{"compound": "VNb2CN2", "space_group": "P-6m2, #187", "method": "PBEsol", "bulk modulus B [GPa]": 317}
{"compound": "TaW2", "space_group": "I4/mmm, #139", "method": "MACE-MPA-0 (machine-learned potential)", "bulk modulus B [GPa]": 326}
{"compound": "CoAl3", "space_group": "P4/mmm, #123", "method": "LDA", "bulk modulus B [GPa]": 114}
{"compound": "MgZnAl4O8", "space_group": "F-43m", "method": "PBEsol", "bulk modulus B [GPa]": 197}
{"compound": "low cristobalite (SiO2)", "system": "at 6 GPa", "measured": "SiO2 (α-cristobalite (cristobalite I), P41212) at ambient pressure: bulk modulus 11.5 GPa", "method": "PET-OMAD-S (machine-learned potential)", "bulk modulus B [GPa]": 46}
{"compound": "Al2PAs", "space_group": "R-3m", "method": "GFN1-xTB (tight binding)", "bulk modulus B [GPa]": 88}
{"compound": "NiAs-type TiS", "method": "PET-OMAD-S (machine-learned potential)", "bulk modulus B [GPa]": 138}
{"compound": "BeTe", "space_group": "F-43m, #216", "measured": "bulk modulus 66.8 GPa", "method": "LDA", "bulk modulus B [GPa]": 65}